Simulation summary

1. LiUI4Br2 (C2/m): r2SCAN+rVV10 shifted to the HSE06 gap RI (long-wavelength limit) 2.21, high-frequency dielectric constant 4.89, refractive index at a wavelength of 589 nm 2.70, Δn (long-wavelength limit) 0.187, 589 nm birefringence 0.469, direct absorption onset at α = 1 μm⁻¹ 2.03 eV
2. monoclinic CdO2H2: r2SCAN shifted to the HSE06 gap RI (long-wavelength limit) 1.74, high-frequency dielectric constant 3.03, refractive index at a wavelength of 589 nm 1.77, Δn (long-wavelength limit) 0.011, 589 nm birefringence 0.013, Abbe value 35; vs lab value: CdO2H2 (P-3m1): refractive index 1.802 (at 589 nm, middle principal value)
3. C6H4N2O2S3 (P21/c): r2SCAN+rVV10 shifted to the HSE06 gap RI (long-wavelength limit) 1.88, high-frequency dielectric constant 3.52, refractive index at a wavelength of 589 nm 1.93, Δn (long-wavelength limit) 0.214, 589 nm birefringence 0.243, Abbe value 20
4. LaY3Cr4O12 (Pm): r2SCAN+U shifted to the HSE06 gap RI (long-wavelength limit) 2.11, high-frequency dielectric constant 4.47, refractive index at a wavelength of 589 nm 2.16, Δn (long-wavelength limit) 0.026, 589 nm birefringence 0.028, Abbe value 36
5. K3Y2NpTe6 (C2/m): r2SCAN+rVV10 shifted to the HSE06 gap RI (long-wavelength limit) 2.42, high-frequency dielectric constant 5.85, refractive index at a wavelength of 589 nm 2.69, Δn (long-wavelength limit) 0.205, 589 nm birefringence 0.425, direct absorption onset at α = 1 μm⁻¹ 2.28 eV
6. rhombohedral SnCdRb2Br6 (R-3): r2SCAN+rVV10 shifted to the HSE06 gap RI (long-wavelength limit) 2.04, high-frequency dielectric constant 4.15, refractive index at a wavelength of 589 nm 2.19, Δn (long-wavelength limit) 0.041, 589 nm birefringence 0.051, direct absorption onset at α = 1 μm⁻¹ 2.93 eV
7. rhombohedral Cs2ZnC2O6 (R-3m): r2SCAN+rVV10 shifted to the HSE06 gap RI (long-wavelength limit) 1.69, high-frequency dielectric constant 2.86, refractive index at a wavelength of 589 nm 1.71, Δn (long-wavelength limit) 0.144, 589 nm birefringence 0.153, Abbe value 60
8. MnMoS4 (Cmm2): r2SCAN+rVV10 shifted to the HSE06 gap RI (long-wavelength limit) 3.76, high-frequency dielectric constant 14.2, refractive index at a wavelength of 589 nm 4.11, Δn (long-wavelength limit) 0.953, 589 nm birefringence 1.308, direct absorption onset at α = 1 μm⁻¹ 1.04 eV